Computed values

Within LDA, MoPt (P6̄m2, No. 187) is found to have a density of electronic states g(E) within roughly 0.2 eV on either side of the Fermi level of 0.752 states/eV per atom and an average electron speed at the Fermi level of 5.716 10⁵ m/s.